trigonal BaGa2Ge2 (10-11) (space group No. 164), 6.7 Å slab | r2SCAN | surface energy per unit area 0.41 J/m^2
orthorhombic ordered GaP0.2Sb0.8 (100) (space group No. 44), 6.3 Å slab | HSE06 (remark: doubtful: it includes the strain energy of another functional's geometry) | surface energy per unit area 0.58 J/m^2
orthorhombic Mg2ZnS2Se (100) (space group No. 36), 17.9 Å slab | PBEsol | surface energy per unit area 0.58 J/m^2
tetragonal LaIrGeN (100) (space group No. 129), 12.1 Å slab | HSE06 (remark: doubtful: it includes the strain energy of another functional's geometry) | surface energy per unit area 1.33 J/m^2